Simulation summary

Formula & Symmetry & Case & Theory & Result \\
\hline
Sn3SiO8 & R-3 & +1% biaxial strain in the (0001) plane & PBEsol & average electron effective mass 0.16 m_0 \\
CoMnNiPd & Pmm2, No. 25 & under biaxial strain of +2.25% in the (100) plane & revPBE & DOS within ~0.2 eV of E$_{F}$ 0.706 states/eV per atom; mean Fermi speed 3.257 10⁵ m/s; electron spin polarization in an energy window around E$_{F}$ -52.50 %; largest local magnetic moment (spin contribution) 3.469 μ_B \\
Ir$_{3}$NZn & Pm$\bar{3}$m, No. 221 & - & PBE & volume 13.5 Å^3/atom \\
Au$_{3}$Ge$_{4}$PdSr$_{2}$ & Ibam, No. 72 & Ibam-type order, 50% pairs of dissimilar atoms & PET-OMat-S (machine-learned potential) & polycrystalline transverse sound velocity 1.578 km/s; elastic Debye temperature θ$_{D}$ 189.4 K \\